HSEsol gives Lu4SnC2Bi in P-6m2 a density of states within about 0.2 eV of the Fermi energy of 0.267 states/eV per atom, a G_Hill of 58.86 GPa, a polycrystalline Young's modulus (Hill) of 146.4 GPa, an elastic modulus C11 of 176.4 GPa, an elastic modulus C12 of 55.56 GPa and an elastic modulus C13 of 52.92 GPa.